crystal; system; functional; remark; Al–O distance for the scissile bond (attacked to departing atom) [Å]; distance between the attacked Al and the Cl of the molecule [Å]; distance d(Cl–H) between the molecule's Cl and the H being transferred [Å]; leaving O–transferred H separation [Å]
amorphous Al2O3; reaction Al-O + HCl → Al-Cl + H-O of one molecule with one Al-O bond, at one 1.77 Å bond picked for a low transition state, with the attacked Al bonded to 4 O, and the leaving O to 3 Al at angles of 91° and 138° to the bond, in the product; r²SCAN+rVV10; "a learned potential made the glass; other bonds change too; the molecule falls apart with next to no barrier; the attacked bond doesn't fully break"; 1.85; 2.56; 2.32; 0.98